Simulation summary

| Formula | Space group | Method | Result |
|---|---|---|---|
| tetragonal Pd4Pt4Sn | I4/mmm | r²SCAN+rVV10 | current spin polarization P (majority minus minority) 0.00 %; √⟨v_F²⟩ 4.12 10⁵ m/s; lowest Drude plasma frequency in any crystal direction 5.24 eV; product of bulk resistivity and electron mean free path 7.9 10⁻¹⁶ Ω m²; ρ × λ (best axis) 6.7 10⁻¹⁶ Ω m²; ρλ figure of merit along the least favorable axis 8.6 10⁻¹⁶ Ω m² |
| Li4SrPt | Pmma | r2SCAN | current spin polarization P (majority minus minority) 0.00 %; lowest Drude plasma frequency in any crystal direction 3.24 eV; ħω_p (largest principal component) 4.06 eV; product of bulk resistivity and electron mean free path 21.0 10⁻¹⁶ Ω m²; ρ × λ (best axis) 17.4 10⁻¹⁶ Ω m²; ρλ figure of merit along the least favorable axis 25.3 10⁻¹⁶ Ω m² |
| tetragonal Ti2Nb3 | I4/mmm | r2SCAN | current spin polarization P (majority minus minority) 0.00 %; lowest Drude plasma frequency in any crystal direction 3.29 eV; ħω_p (largest principal component) 4.92 eV; product of bulk resistivity and electron mean free path 8.3 10⁻¹⁶ Ω m²; ρ × λ (best axis) 6.8 10⁻¹⁶ Ω m²; ρλ figure of merit along the least favorable axis 14.5 10⁻¹⁶ Ω m² |
| orthorhombic Li3Ni4Cu | Pmna | r2SCAN | current spin polarization P (majority minus minority) 28 %; lowest Drude plasma frequency in any crystal direction 3.09 eV; ħω_p (largest principal component) 4.23 eV; product of bulk resistivity and electron mean free path 13.1 10⁻¹⁶ Ω m²; ρ × λ (best axis) 10.5 10⁻¹⁶ Ω m²; ρλ figure of merit along the least favorable axis 16.4 10⁻¹⁶ Ω m² |
| ScZr4Te8 | R-3m | r2SCAN | current spin polarization P (majority minus minority) 0.00 %; lowest Drude plasma frequency in any crystal direction 2.01 eV; ħω_p (largest principal component) 3.54 eV; product of bulk resistivity and electron mean free path 26.4 10⁻¹⁶ Ω m²; ρ × λ (best axis) 20.3 10⁻¹⁶ Ω m²; ρλ figure of merit along the least favorable axis 65.0 10⁻¹⁶ Ω m² |
| ullmannite-type PdSbTe | - | r²SCAN+rVV10 | current spin polarization P (majority minus minority) 0.00 %; √⟨v_F²⟩ 5.58 10⁵ m/s; lowest Drude plasma frequency in any crystal direction 3.76 eV; product of bulk resistivity and electron mean free path 20.2 10⁻¹⁶ Ω m²; ρ × λ (best axis) 20.2 10⁻¹⁶ Ω m²; ρλ figure of merit along the least favorable axis 20.2 10⁻¹⁶ Ω m² |
| trigonal TlHf3S6 | P-3m1 | r2SCAN | current spin polarization P (majority minus minority) 0.00 %; lowest Drude plasma frequency in any crystal direction 0.17 eV; ħω_p (largest principal component) 2.90 eV; product of bulk resistivity and electron mean free path 41.3 10⁻¹⁶ Ω m²; ρ × λ (best axis) 27.6 10⁻¹⁶ Ω m²; √⟨v_F²⟩ 4.48 10⁵ m/s |
| monoclinic RuGe2 | C2/m | r2SCAN | current spin polarization P (majority minus minority) 0.00 %; lowest Drude plasma frequency in any crystal direction 0.84 eV; ħω_p (largest principal component) 1.61 eV; product of bulk resistivity and electron mean free path 90.4 10⁻¹⁶ Ω m²; ρ × λ (best axis) 57.4 10⁻¹⁶ Ω m²; ρλ figure of merit along the least favorable axis 140.8 10⁻¹⁶ Ω m² |
| cubic W3Ni2N | P4_132 | r2SCAN | current spin polarization P (majority minus minority) 0.00 %; lowest Drude plasma frequency in any crystal direction 1.58 eV; ħω_p (largest principal component) 1.58 eV; product of bulk resistivity and electron mean free path 37.9 10⁻¹⁶ Ω m²; ρ × λ (best axis) 37.9 10⁻¹⁶ Ω m²; ρλ figure of merit along the least favorable axis 37.9 10⁻¹⁶ Ω m² |
| NiBe2 | I4/mmm | r2SCAN | current spin polarization P (majority minus minority) 44 %; lowest Drude plasma frequency in any crystal direction 6.24 eV; ħω_p (largest principal component) 6.80 eV; product of bulk resistivity and electron mean free path 9.1 10⁻¹⁶ Ω m²; ρ × λ (best axis) 8.4 10⁻¹⁶ Ω m²; ρλ figure of merit along the least favorable axis 10.8 10⁻¹⁶ Ω m² |
| Y4Ni3Ir | Pmm2 | r2SCAN | current spin polarization P (majority minus minority) 0.00 %; lowest Drude plasma frequency in any crystal direction 2.38 eV; ħω_p (largest principal component) 4.22 eV; product of bulk resistivity and electron mean free path 15.3 10⁻¹⁶ Ω m²; ρ × λ (best axis) 11.6 10⁻¹⁶ Ω m²; ρλ figure of merit along the least favorable axis 33.8 10⁻¹⁶ Ω m² |
| rhombohedral PtTe | R-3m | r2SCAN | current spin polarization P (majority minus minority) 0.00 %; lowest Drude plasma frequency in any crystal direction 5.10 eV; ħω_p (largest principal component) 6.73 eV; product of bulk resistivity and electron mean free path 11.3 10⁻¹⁶ Ω m²; ρ × λ (best axis) 9.9 10⁻¹⁶ Ω m²; ρλ figure of merit along the least favorable axis 16.0 10⁻¹⁶ Ω m² |
| Pd4Al | P213 | r2SCAN | current spin polarization P (majority minus minority) 0.00 %; lowest Drude plasma frequency in any crystal direction 3.50 eV; ħω_p (largest principal component) 3.50 eV; product of bulk resistivity and electron mean free path 18.2 10⁻¹⁶ Ω m²; ρ × λ (best axis) 18.2 10⁻¹⁶ Ω m²; ρλ figure of merit along the least favorable axis 18.2 10⁻¹⁶ Ω m² |
| cubic NaIr4Sb12 | Im-3 | r2SCAN | current spin polarization P (majority minus minority) 0.00 %; lowest Drude plasma frequency in any crystal direction 1.80 eV; ħω_p (largest principal component) 1.80 eV; product of bulk resistivity and electron mean free path 52.4 10⁻¹⁶ Ω m²; ρ × λ (best axis) 52.4 10⁻¹⁶ Ω m²; ρλ figure of merit along the least favorable axis 52.4 10⁻¹⁶ Ω m² |
| Zr3SiN | Cmcm | r2SCAN | current spin polarization P (majority minus minority) 0.00 %; lowest Drude plasma frequency in any crystal direction 2.18 eV; ħω_p (largest principal component) 4.37 eV; product of bulk resistivity and electron mean free path 19.7 10⁻¹⁶ Ω m²; ρ × λ (best axis) 11.5 10⁻¹⁶ Ω m²; ρλ figure of merit along the least favorable axis 36.7 10⁻¹⁶ Ω m² |
| rhombohedral Zr4CN3 | R-3m | r2SCAN | current spin polarization P (majority minus minority) 0.00 %; lowest Drude plasma frequency in any crystal direction 5.97 eV; ħω_p (largest principal component) 7.26 eV; product of bulk resistivity and electron mean free path 9.6 10⁻¹⁶ Ω m²; ρ × λ (best axis) 8.6 10⁻¹⁶ Ω m²; ρλ figure of merit along the least favorable axis 12.2 10⁻¹⁶ Ω m² |
| tetragonal RuIr3 | I4/mmm | r2SCAN | current spin polarization P (majority minus minority) 0.00 %; lowest Drude plasma frequency in any crystal direction 9.71 eV; ħω_p (largest principal component) 9.91 eV; product of bulk resistivity and electron mean free path 4.2 10⁻¹⁶ Ω m²; ρ × λ (best axis) 4.1 10⁻¹⁶ Ω m²; ρλ figure of merit along the least favorable axis 4.4 10⁻¹⁶ Ω m² |
| orthorhombic SrPdTl2 | Cmcm | r2SCAN | current spin polarization P (majority minus minority) 0.00 %; lowest Drude plasma frequency in any crystal direction 3.94 eV; ħω_p (largest principal component) 4.88 eV; product of bulk resistivity and electron mean free path 16.3 10⁻¹⁶ Ω m²; ρ × λ (best axis) 13.3 10⁻¹⁶ Ω m²; ρλ figure of merit along the least favorable axis 19.5 10⁻¹⁶ Ω m² |
| trigonal LiZr3Te6 | P-3m1 | r²SCAN+rVV10 | current spin polarization P (majority minus minority) 0.00 %; √⟨v_F²⟩ 4.48 10⁵ m/s; lowest Drude plasma frequency in any crystal direction 0.71 eV; product of bulk resistivity and electron mean free path 36.4 10⁻¹⁶ Ω m²; ρ × λ (best axis) 24.9 10⁻¹⁶ Ω m²; ρλ figure of merit along the least favorable axis 442.9 10⁻¹⁶ Ω m² |
| tetragonal Na2Ca2Ta3O10 | I4/mmm | r2SCAN | current spin polarization P (majority minus minority) 0.00 %; lowest Drude plasma frequency in any crystal direction 0.05 eV; ħω_p (largest principal component) 3.11 eV; product of bulk resistivity and electron mean free path 50.0 10⁻¹⁶ Ω m²; ρ × λ (best axis) 33.4 10⁻¹⁶ Ω m²; √⟨v_F²⟩ 6.37 10⁵ m/s |
| YAl | Cmcm | r2SCAN | current spin polarization P (majority minus minority) 36 %; lowest Drude plasma frequency in any crystal direction 2.71 eV; ħω_p (largest principal component) 3.65 eV; product of bulk resistivity and electron mean free path 19.7 10⁻¹⁶ Ω m²; ρ × λ (best axis) 15.3 10⁻¹⁶ Ω m²; ρλ figure of merit along the least favorable axis 28.2 10⁻¹⁶ Ω m² |
| tetragonal ZrRu2Au | P4/mmm | r2SCAN | current spin polarization P (majority minus minority) 0.00 %; lowest Drude plasma frequency in any crystal direction 5.13 eV; ħω_p (largest principal component) 5.92 eV; product of bulk resistivity and electron mean free path 8.3 10⁻¹⁶ Ω m²; ρ × λ (best axis) 7.5 10⁻¹⁶ Ω m²; ρλ figure of merit along the least favorable axis 10.7 10⁻¹⁶ Ω m² |
| tetragonal NiIr3 | I4/mmm | r2SCAN | current spin polarization P (majority minus minority) -6 %; lowest Drude plasma frequency in any crystal direction 4.69 eV; ħω_p (largest principal component) 7.13 eV; product of bulk resistivity and electron mean free path 6.3 10⁻¹⁶ Ω m²; ρ × λ (best axis) 5.3 10⁻¹⁶ Ω m²; ρλ figure of merit along the least favorable axis 10.0 10⁻¹⁶ Ω m² |
| monoclinic Zr8C3N4 | C2/m | r2SCAN | current spin polarization P (majority minus minority) 0.00 %; lowest Drude plasma frequency in any crystal direction 3.42 eV; ħω_p (largest principal component) 3.76 eV; product of bulk resistivity and electron mean free path 24.2 10⁻¹⁶ Ω m²; ρ × λ (best axis) 21.3 10⁻¹⁶ Ω m²; ρλ figure of merit along the least favorable axis 27.9 10⁻¹⁶ Ω m² |